Calculated properties

formula & space group & functional & theoretical E$_{gap}$ [eV] \\
\hline
IrKCs$_2$Br$_6$ & Fm-3m & PBE0-1/3 & 4.56 \\